SrMoF₆ (C2/m) by DFT (PBEsol) → average DOS within approximately ±0.2 eV of the Fermi level 0.891 states/eV per atom, spin polarisation near the Fermi level 100 %, maximum local spin moment 1.643 μB
MoPt2-type VPt₂, ε_biax = -1.5% in the (010) plane by HSEsol → average DOS within approximately ±0.2 eV of the Fermi level 0.453 states/eV per atom, avg. Fermi velocity vF 7.004 10⁵ m/s, strain energy 7.625 meV atom⁻¹, mean in-plane stress (negative in compression) -6.393 GPa
AgInAu₂Sn₂ (R3m) by hybrid DFT (HSE06) → average DOS within approximately ±0.2 eV of the Fermi level 0.279 states/eV per atom
hexagonal tungsten mononitride (P-6m2), sheared by +2.25% between the [0001] and [1-100] axes by mBEEF → average DOS within approximately ±0.2 eV of the Fermi level 0.482 states/eV per atom, avg. Fermi velocity vF 7.426 10⁵ m/s, strain energy 2.032 meV atom⁻¹, shear stress σs 2.854 GPa
CoIn₂ (P4/mmm) by DFT (r2SCAN) → average DOS within approximately ±0.2 eV of the Fermi level 0.631 states/eV per atom, avg. Fermi velocity vF 5.089 10⁵ m/s, Drude plasma energy ħω_p averaged over directions 5.202 eV, intraband plasma energy for polarisation parallel to the basal plane 5.628 eV, Drude ħω_p (c-axis component) 4.225 eV, direction-averaged ρλ 10.86 10⁻¹⁶ Ω m²
CdLa₃O (Pm-3m), +2% strain along the [110] axis, no transverse cell relaxation by DFT (r2SCAN) (remark: doubtful) → average DOS within approximately ±0.2 eV of the Fermi level 0.638 states/eV per atom
VNbC (R3m) by DFT (r2SCAN) → average DOS within approximately ±0.2 eV of the Fermi level 0.801 states/eV per atom, avg. Fermi velocity vF 2.700 10⁵ m/s, Drude plasma energy ħω_p averaged over directions 3.601 eV, intraband plasma energy for polarisation parallel to the basal plane 3.468 eV, Drude ħω_p (c-axis component) 3.852 eV, direction-averaged ρλ 11.27 10⁻¹⁶ Ω m²
rhombohedral perovskite LaCuO₃ by AM05+U → average DOS within approximately ±0.2 eV of the Fermi level 0.305 states/eV per atom
tantalum monohydride (Cccm) by WC → average DOS within approximately ±0.2 eV of the Fermi level 0.246 states/eV per atom, avg. Fermi velocity vF 6.391 10⁵ m/s
Heusler Rh₂CuSn by WC → average DOS within approximately ±0.2 eV of the Fermi level 0.408 states/eV per atom, avg. Fermi velocity vF 5.057 10⁵ m/s
RuWCN (Pmn2₁) by DFT (r2SCAN) → average DOS within approximately ±0.2 eV of the Fermi level 0.413 states/eV per atom
VRhSb (F-43m), under 7.5 GPa pressure by SCAN → average DOS within approximately ±0.2 eV of the Fermi level 0.633 states/eV per atom, avg. Fermi velocity vF 2.134 10⁵ m/s, spin polarisation near the Fermi level 100 %, maximum local spin moment 1.149 μB
CdSb2 (I4122), +1.5% biaxial strain in the (110) plane by SG4 → average DOS within approximately ±0.2 eV of the Fermi level 0.135 states/eV per atom, strain energy 3.061 meV atom⁻¹, mean in-plane stress (negative in compression) 1.111 GPa
Pb2CdSnTe4 (P4mm), -0.8% biaxial strain in the (110) plane by DFT (PBEsol) → average DOS within approximately ±0.2 eV of the Fermi level 0.132 states/eV per atom, strain energy 1.646 meV atom⁻¹, mean in-plane stress (negative in compression) -1.074 GPa
AgRu2 (P63/mmc) by DFT (PBEsol) → average DOS within approximately ±0.2 eV of the Fermi level 1.096 states/eV per atom, Drude plasma energy ħω_p averaged over directions 6.468 eV, intraband plasma energy for polarisation parallel to the basal plane 6.973 eV, Drude ħω_p (c-axis component) 5.318 eV, direction-averaged ρλ 5.890 10⁻¹⁶ Ω m², resistivity–mean free path product in the basal plane 4.870 10⁻¹⁶ Ω m²
L12 Pt₃In, uniaxial strain ∥ [111]: +0.75% by SCAN+rVV10 → average DOS within approximately ±0.2 eV of the Fermi level 0.657 states/eV per atom, avg. Fermi velocity vF 4.165 10⁵ m/s, strain energy 0.615 meV atom⁻¹, uniaxial tensile stress (negative in compression) 1.794 GPa
TaMoN (P4/nmm) by DFT (PBEsol) → average DOS within approximately ±0.2 eV of the Fermi level 0.251 states/eV per atom, Drude plasma energy ħω_p averaged over directions 5.675 eV, intraband plasma energy for polarisation parallel to the basal plane 6.758 eV, Drude ħω_p (c-axis component) 2.300 eV, direction-averaged ρλ 12.71 10⁻¹⁶ Ω m², resistivity–mean free path product in the basal plane 9.028 10⁻¹⁶ Ω m²
La₂ZrScGe₂ (Immm), under 8 GPa pressure by hybrid DFT (HSE06) → average DOS within approximately ±0.2 eV of the Fermi level 0.870 states/eV per atom
NbGa (Cmcm), -1.5% biaxial strain in the (010) plane, other dimensions held by DFT (r2SCAN) (remark: doubtful: the average over energy may be far from the value at the Fermi level itself, and can even change the other way) → average DOS within approximately ±0.2 eV of the Fermi level 0.238 states/eV per atom
ZrAu₂Zn (Fm-3m) by rSCAN → average DOS within approximately ±0.2 eV of the Fermi level 0.386 states/eV per atom, avg. Fermi velocity vF 7.074 10⁵ m/s
TaRuCo (P6₃/mmc), under 3 GPa pressure by r²SCAN+rVV10 → average DOS within approximately ±0.2 eV of the Fermi level 0.592 states/eV per atom
Cu₂Zn₃ (R-3m), at the lattice parameters of Pd₂Zn₃ by DFT (PBEsol) → average DOS within approximately ±0.2 eV of the Fermi level 0.235 states/eV per atom
HfPd (P4/nmm) by DFT (r2SCAN) → average DOS within approximately ±0.2 eV of the Fermi level 0.757 states/eV per atom
NbW (Amm2) by DFT (r2SCAN) (remark: doubtful) → average DOS within approximately ±0.2 eV of the Fermi level 0.660 states/eV per atom
CdCo3Al2 (P4/mmm) by SCAN → average DOS within approximately ±0.2 eV of the Fermi level 0.366 states/eV per atom
SrZn₂P (I-4m2) by SCAN+rVV10 → average DOS within approximately ±0.2 eV of the Fermi level 0.319 states/eV per atom, avg. Fermi velocity vF 5.959 10⁵ m/s
CaLaZr₂O₆ (R32), at the lattice parameters of CaLaTi₂O₆ by DFT (r2SCAN) → average DOS within approximately ±0.2 eV of the Fermi level 0.366 states/eV per atom
HfPdAgAl (F-43m) by PBEsol+SOC → average DOS within approximately ±0.2 eV of the Fermi level 0.407 states/eV per atom, avg. Fermi velocity vF 5.058 10⁵ m/s
Ca6Al2N (C2/m) by DFT (LDA) → average DOS within approximately ±0.2 eV of the Fermi level 1.132 states/eV per atom
HfZr₂TiN₄ (Cmmm) by DFT (PBEsol) → average DOS within approximately ±0.2 eV of the Fermi level 0.384 states/eV per atom, shear modulus (VRH average) 166.9 GPa, E_VRH 415.5 GPa, Poisson's ratio (Hill) 0.245, vL (polycrystal) 7.553 km s⁻¹, transverse acoustic velocity vT in polycrystalline form 4.392 km s⁻¹
α-VIr (Cmmm), uniaxial strain ∥ [010]: +2.4% by MS2 → average DOS within approximately ±0.2 eV of the Fermi level 0.551 states/eV per atom, avg. Fermi velocity vF 2.957 10⁵ m/s
FeCoB₂ (Imm2), at the lattice parameters of FeRuB₂ by HISS → average DOS within approximately ±0.2 eV of the Fermi level 0.156 states/eV per atom, spin polarisation near the Fermi level 87.48 %, maximum local spin moment 2.230 μB